Task: estimate the transition-state theory on optB88-vdW//r2SCAN+rVV10 result for tetrakis(dimethylamido)hafnium adsorbed on a full inhibitor layer of ethanol (bound by EtOH → C2H5O* + ½ H2; 4.2 per nm²), less one molecule per cell, on clean Pt(111) (A = 1.67 nm² per cell) (remark: not checked against measurements; with estimated vibrations).
Answer: Arrhenius activation energy for molecular desorption (250 °C) 1.55 eV, log10 of the rate coefficient for molecular desorption in s⁻¹ at 150 °C 4.5, log10 of the rate coefficient for molecular desorption in s⁻¹ at 250 °C 8.1 and log10 of the rate coefficient for molecular desorption in s⁻¹ at 350 °C 10.4

Q: What does ωB97M-V//ωB97X-D3(BJ) give for gaseous HfF(NMe2)2 (name: bis(dimethylamido)fluorohafnium)?
A: The weight of Hf-centered 5d orbitals in the vertical-ionization hole orbital is 57 %, the weight of Hf-centered 6s orbitals in the vertical-ionization hole orbital is 38 %, the portion of the vertically ionised orbital falling outside the shells occupied in the free atoms is 4 % and the rms radius of the orbital vacated by ionization without geometry relaxation is 1.7 Å.

Q: What does r2SCAN+rVV10 give for the band of the Si-H stretch of SiH bonded to C and two Si (one mode per cell) at the reacting site after the step Si2H6(g) → Si2H5* + H* (at the two atoms of one dimer (bare Si and bare C)) on bare silicon (001) surface with a 2×1 reconstruction (in-plane cell area of 2.4 nm²) (remark: not checked against measurements; this method's intensities are noisy on Si and Ge, and weak ones by twofold or more; the product may have lower forms)?
A: The IR intensity per cell with the field normal to the surface is 4.1 km/mol.

Task: estimate the r2SCAN result for In diffusing interstitially in monoclinic HfO$_{2}$ (P2$_{1}$/c, #14) (path: the lowest for long-range travel within one plane, charge +1) (remark: a rival form or path lies close; not checked against measurements).
Answer: lowest eigenvalue of the saddle-point elastic dipole tensor relative to the orientation-averaged ground state (positive for lattice expansion) 0.9 eV, intermediate principal component of the activation elastic dipole, saddle point minus orientation-averaged ground state (positive if it expands the crystal) 8.6 eV and highest principal value of the activation elastic dipole tensor (saddle point minus orientation-averaged ground state, positive for expansion) 16.1 eV

Q: What does CCSD(T)//ωB97X-D3(BJ) give for the gas-phase EI fragmentation C$_{2}$F$_{3}$Cl + e⁻ → [C$_{2}$F$_{3}$]⁺ + Cl + 2e⁻ (parent molecule: chlorotrifluoroethylene) (remark: a ground state's spin is unsure)?
A: The thermodynamic threshold (T = 0 K) is 14.23 eV.

Q: What does harmonic transition-state theory on r2SCAN+rVV10//rev-vdW-DF2 give for SiH$_{2}$* dissociation to SiH* + H* at the (111) surface of iridium (remark: the same calculation in rev-vdW-DF2 missed its lab check on barriers; no saddle was found on the path)?
A: The log10 k$_{b}$ (s⁻¹ per site, unit coverages) at 300 °C is 4.1.

Q: What does rev-vdW-DF2//r2SCAN+rVV10 give for MoO$_{2}$Cl$_{2}$/m-ZrO$_{2}$(-111) (clean surface) (coverage 0.75 per nm², reacted: split into MoO2Cl (on O and Zr) and Cl (on Zr), 1 Mo-Cl bond opened) (remark: not checked against measurements; other products may be lower)?
A: The energy of reactive adsorption from the gas phase, negative for exothermic adsorption is -2.68 eV.

Q: What does transition-state theory on r2SCAN+rVV10 give for (cyclopentadienyl)tris(dimethylamido)hafnium adsorbed on a full inhibitor layer of acetylacetone (enol) (bound by Hacac → C5H7O2* + ½ H2; 2.7 per nm²), less one molecule per cell, on clean W(110) (A = 1.48 nm² per cell) (remark: not checked against measurements; with estimated vibrations)?
A: The Arrhenius activation energy for molecular desorption (250 °C) is 2.29 eV, the log10 of the attempt frequency for molecular desorption in s⁻¹ at 250 °C is 24.0, the log10 of the rate coefficient for molecular desorption in s⁻¹ at 150 °C is -3.3, the log10 of the rate coefficient for molecular desorption in s⁻¹ at 250 °C is 1.9 and the log10 of the rate coefficient for molecular desorption in s⁻¹ at 350 °C is 5.4.